Computed values

| compound | space group | functional | frequency of the lowest Γ-point optical mode (negative values denote imaginary frequencies) [cm-1] |
|---|---|---|---|
| Bi2ScAlO6 | R3, No. 146 | SevenNet-l3i5 (machine-learned potential) | 76.39 |